First-principles data

Within PBEsol, titanium atoms randomly occupying scandium lattice sites in scandium trialuminide (space group Pm-3m) (Sc-site fraction 12%, overall site fraction 2.9/100) is found to have a typical nearest-neighbor distance d(Ti–Ti) of 5.10 Å, a typical nearest-neighbor distance from Ti to Sc of 4.05 Å, a typical nearest-neighbor distance from Ti to Al of 2.82 Å, a typical nearest-neighbor distance d(Sc–Sc) of 4.04 Å, a typical nearest-neighbor distance from Sc to Al of 2.86 Å and a typical nearest-neighbor distance d(Al–Al) of 2.86 Å.